We ran PBE+D3(BJ) on α-BeCl$_2$ and found that its bulk modulus K is 11 GPa. We ran GFN1-xTB (tight binding) on ordered AlAs$_{0.5}$P$_{0.5}$ (Pmmm) (3/3 SL) and found that its bulk modulus K is 88 GPa. We ran PET-MAD-S 1.6 (machine-learned potential) on ordered Ta$_{0.5}$Nb$_{0.5}$SF$_2$ (P4/mmm) (1/1 SL) and found that its bulk modulus K is 108 GPa. When FeMoCo$_3$Pt$_3$ (Pmm2) (2/2 SL) is calculated with EAM (force field), the bulk modulus K is 206 GPa. We ran PBE on ordered AlSb$_{0.5}$As$_{0.5}$ (Pmn2$_1$) (2/2 SL) and found that its bulk modulus K is 57 GPa. We ran r²SCAN on GaP and found that its bulk modulus K is 91 GPa. In the lab, it shows a bulk modulus of 89.3 GPa. When ordered Hg$_{0.5}$Zn$_{0.5}$Se$_{0.25}$S$_{0.25}$Te$_{0.5}$ (P3m1) (1/1 SL) is calculated with SevenNet-0 (machine-learned potential), the bulk modulus K is 43 GPa. We ran PET-MAD-S 1.6 (machine-learned potential) on InGaB2P2Sb2 (P3m1) (1 + 1 superlattice) and found that its bulk modulus K is 82 GPa. When Co3Ni3N2 (P321) (1 + 1 superlattice) is calculated with MACE-MPA-0 (machine-learned potential), the bulk modulus K is 183 GPa. When ordered Al$_{0.25}$In$_{0.25}$Ga$_{0.5}$Sb (Pm) (1/1 SL) is calculated with PET-OMat-S (machine-learned potential), the bulk modulus K is 42 GPa. When Zn$_2$C$_2$Co$_3$Ni$_3$ (R$\bar{3}$m) (1/1 SL) is calculated with SevenNet-0 (machine-learned potential), the bulk modulus K is 200 GPa. We ran MACE-MPA-0 (machine-learned potential) on Mn$_3$Fe$_3$Sn$_2$ (P$\bar{6}$m2) and found that its bulk modulus K is 73 GPa. When Hf$_3$ZrSiCN$_2$ (P1) (2/2 SL) is calculated with PET-MAD-S 1.6 (machine-learned potential), the bulk modulus K is 162 GPa. We ran r²SCAN on BaAuBi (P6$_3$/mmc) and found that its bulk modulus K is 44 GPa. We ran PET-OMAD-S (machine-learned potential) on Li3PSe2S2 (Fmm2) (1 + 1 superlattice) and found that its bulk modulus K is 31 GPa. We ran SevenNet-0 (machine-learned potential) on BaSrNbTiO$_6$ (P4mm) (1/1 SL) and found that its bulk modulus K is 159 GPa. When Co4NiPtCu2 (P2/m) (1 + 1 superlattice) is calculated with SevenNet-l3i5 (machine-learned potential), the bulk modulus K is 205 GPa. We ran PET-OMat-S (machine-learned potential) on AgCuIn$_2$Se$_2$S$_2$ (C2) (1/1 SL) and found that its bulk modulus K is 53 GPa. When ZrWN2 (P-3m1) (1 + 1 superlattice) is calculated with SevenNet-l3i5 (machine-learned potential), the bulk modulus K is 326 GPa. When ordered Zr$_{0.5}$Ti$_{0.5}$Si$_{0.5}$Ge$_{0.5}$ (Pm) (1/1 SL) is calculated with PET-OMat-S (machine-learned potential), the bulk modulus K is 133 GPa. We ran optB88-vdW on Ba$_3$SrBiSb (Pmmm) (2/2 SL) and found that its bulk modulus K is 26 GPa. When RbCuS$_2$ (Cmcm) is calculated with PET-OMAD-S (machine-learned potential), the bulk modulus K is 18 GPa. We ran MACE-MPA-0 (machine-learned potential) on PdPtSi$_2$ (Pmn2$_1$) (2/2 SL) and found that its bulk modulus K is 166 GPa. We ran PET-OMat-S (machine-learned potential) on Cu$_2$PdSn (Pmn2$_1$) and found that its bulk modulus K is 122 GPa. We ran PET-OMat-S (machine-learned potential) on Ni3SeS (R32) (2 + 2 superlattice) and found that its bulk modulus K is 115 GPa. We ran EAM (force field) on Fe6NiPt (P4/mmm) (1 + 1 superlattice) (remark: doubtful: it relaxed to a cell whose proportions differ from the given one's by over 8%) and found that its bulk modulus K is 193 GPa. We ran r²SCAN on BaAgBi (P6$_3$/mmc) and found that its bulk modulus K is 38 GPa. When ordered Cs$_{0.5}$Rb$_{0.5}$O (Pmmm) (2/2 SL) is calculated with MACE-MPA-0+D3(BJ) (machine-learned potential), the bulk modulus K is 24 GPa. When SiS2-type BeBr$_2$ is calculated with SevenNet-0+D3(BJ) (machine-learned potential), the bulk modulus K is 17 GPa. When FeCuNi$_2$ (P2/m) is calculated with EAM (force field), the bulk modulus K is 144 GPa. When MnPtSe$_2$ (Pmma) is calculated with PET-OMat-S (machine-learned potential) (remark: doubtful: it relaxed to a cell whose proportions differ from the given one's by over 8%), the bulk modulus K is 42 GPa. When ScGaAlBP$_4$ (Pm) (1/1 SL) is calculated with PET-OMAD-S (machine-learned potential), the bulk modulus K is 77 GPa.